Computed values

[HISS] 4H-SiC [P63mc], S on C's site next to interstitial N, on the hexagonal site of C, net spin 1 μB at charge 0 and 0 μB at charge -1, in a metastable form at charge 0 (remark: one charge is never the lowest (negative U); such values missed their lab check): Eem for electron capture at q = 0 (vertical, if radiative) = 1.18 eV, vertical absorption energy for exciting an electron from the defect at charge -1 to the conduction band = 2.62 eV, classical (Franck-Condon) emission energy for radiative hole capture at charge -1 = 1.06 eV, E_opt (vertical), hole photoionization to the valence band from charge 0 = 2.50 eV